r2SCAN-D4//ωB97X-D3(BJ) run on gaseous Ta(NH2)3, name: triamidotantalum finished: E(triplet) − E(singlet) = 0.06 eV
r2SCAN-D4//ωB97X-D3(BJ) run on gaseous ZrCl2(OH)⁻, singlet, anion of: dichloro(hydroxo)zirconium finished: E(triplet) − E(singlet) = 0.09 eV
PBE0-D3(BJ)//ωB97X-D3(BJ) run on gaseous TeOCl⁻, singlet, anion of: chlorooxotellurium (remark: a ground state's spin is unsure) finished: E(triplet) − E(singlet) = 0.06 eV
B2GP-PLYP-D3(BJ)//ωB97X-D3(BJ) run on gaseous Rh(Me-amd)2⁺, singlet, cation of: bis(N,N'-dimethylacetamidinato)rhodium (remark: a ground state's spin is unsure) finished: E(triplet) − E(singlet) = 0.23 eV
B2GP-PLYP-D3(BJ)//ωB97X-D3(BJ) run on gaseous Mo(allyl)(CO)2⁻, singlet, anion of: (allyl)dicarbonylmolybdenum finished: E(triplet) − E(singlet) = 0.46 eV
r2SCAN-D4//ωB97X-D3(BJ) run on gaseous WCp(CO)⁻, singlet, anion of: carbonyl(cyclopentadienyl)tungsten (remark: a ground state's spin is unsure; the ion may have a lower form) finished: E(triplet) − E(singlet) = -0.02 eV, electronic energy difference E(quintet) − E(singlet) = 0.09 eV
r2SCAN-D4//ωB97X-D3(BJ) run on gaseous HfMe⁺, singlet, cation of: methylhafnium finished: E(triplet) − E(singlet) = 0.13 eV
r2SCAN-D4//ωB97X-D3(BJ) run on gaseous MoO(Me-amd)⁺, singlet, cation of: (N,N'-dimethylacetamidinato)oxomolybdenum finished: E(triplet) − E(singlet) = 0.10 eV
PBE0-D3(BJ)//ωB97X-D3(BJ) run on gaseous MoCp2(OMe)2, name: bis(cyclopentadienyl)dimethoxomolybdenum finished: E(triplet) − E(singlet) = 0.46 eV
r2SCAN-D4//ωB97X-D3(BJ) run on gaseous Cu(NMe2)2⁺, singlet, cation of: bis(dimethylamido)copper (remark: a ground state's spin is unsure) finished: E(triplet) − E(singlet) = 0.08 eV
B2GP-PLYP-D3(BJ)//ωB97X-D3(BJ) run on gaseous ZrHF2⁻, singlet, anion of: difluorohydridozirconium finished: E(triplet) − E(singlet) = 0.20 eV
B2GP-PLYP-D3(BJ)//ωB97X-D3(BJ) run on gaseous PtH⁺, singlet, cation of: platinum monohydride (remark: the ion may have a lower form) finished: E(triplet) − E(singlet) = 0.15 eV
B2GP-PLYP-D3(BJ)//ωB97X-D3(BJ) run on gaseous MoCl4(NEtMe)⁺, singlet, cation of: tetrachloro(ethylmethylamido)molybdenum (remark: the ion is at best metastable) finished: E(triplet) − E(singlet) = 0.89 eV
ωB97M-V//ωB97X-D3(BJ) run on gaseous Ru(NMe2)3⁻, singlet, anion of: tris(dimethylamido)ruthenium finished: E(triplet) − E(singlet) = 0.52 eV
B2GP-PLYP-D3(BJ)//ωB97X-D3(BJ) run on gaseous RuOF3⁻, singlet, anion of: trifluorooxoruthenium (remark: a ground state's spin is unsure) finished: E(triplet) − E(singlet) = 0.60 eV, electronic energy difference E(quintet) − E(singlet) = 0.36 eV